* amorphous SiO₂ with a surface OH density of 4.1 nm⁻², etch step (*O)3SiF + HCl(g) + NH3(g) → (*O)2SiClF + *OH + NH3(g) (HCl breaking the Si-O back bond, with NH3 as the proton's relay), site: Si, initial bonds: F 1.58 Å, O 1.60 Å, O 1.61 Å, O 1.63 Å, bond broken: 1.63 Å, cell area: 1.45 nm²: transition-state theory on HSE06-D3(BJ)//r2SCAN+rVV10 with a CCSD(T) cluster correction (remark: r2SCAN+rVV10 missed its lab check on barriers; a higher saddle may lie on the way; a proton is already shared or passed in the adsorbed state; one patch of a glass that a learned potential made; one site of one small amorphous model; the reference surface relaxed to a lower form; the saddle covers only a later part of the step; the surface is metastable, as it has a lower form) log10 of the rate constant of crossing the barrier in s⁻¹ (from the adsorbed state, 25 °C) -12.7, log10 of the rate constant of crossing the barrier in s⁻¹ (from the adsorbed state, 250 °C) -1.9, log10 of the rate constant of crossing the barrier in s⁻¹ (from the adsorbed state, 600 °C) 4.0
* Ge(100)-(2×1), with one H on each dimer atom, reaction Ge-H* + AlMe3 → Ge-Me* + AlHMe2 (ligand's swap with surface hydrogen), 1.28 nm² cell: transition-state theory on HSE06-D3(BJ)//r2SCAN+rVV10 (remark: not checked against measurements) log10 of the rate constant of crossing the barrier in s⁻¹ (from the adsorbed state, 300 °C) 2.7, log10 of the rate constant of crossing the barrier in s⁻¹ (from the adsorbed state, 400 °C) 4.1
* Si(100)-2×1 slab with the dangling bond of every dimer atom saturated by one H, reaction Si-H* + Si3H8 → Si-SiH2(SiH3)* + SiH4 (ligand exchange on a hydrogen-ended surface), 1.18 nm² surface cell: transition-state theory on HSE06-D3(BJ)//r2SCAN+rVV10 (remark: not checked against measurements) log10 of the rate constant of crossing the barrier in s⁻¹ (from the adsorbed state, 300 °C) -7.4, log10 of the rate constant of crossing the barrier in s⁻¹ (from the adsorbed state, 400 °C) -4.5